Q: What does r²SCAN give for Al2AgCa in No. 166?
A: The average volume per atom is 20 Å^3/atom.